Task: estimate the r2SCAN result for NaAsS2 (Pm).
Answer: r2SCAN-calculated ε_inf 8.31